Computed values

r2SCAN+rVV10 run on antiparallel bilayer of CdI2-type ZnCl2 on GaS with its upper layer shifted 5/12 of the cell's long diagonal from AbbA AcB stacking, sites lettered from the bottom, anions in capitals, strained to a common lattice, AbbA BaC is at 1/3 (remark: not checked against measurements) finished: total energy minus that of the AbbA BaC structure = 6.51 meV per unit cell, interlayer spacing d (between the facing atomic planes) = 3.211 Å, dipole potential step (upper vacuum relative to lower vacuum) = 67.8 mV